First-principles data

With r2SCAN, we obtain for tetragonal Ca$_{2}$Zn$_{3}$Ga$_{4}$Ge (P$\bar{4}$m2) a real part of the dielectric function at 633 nm of 1.1 and a dielectric loss factor ε″ at 633 nm wavelength of 30.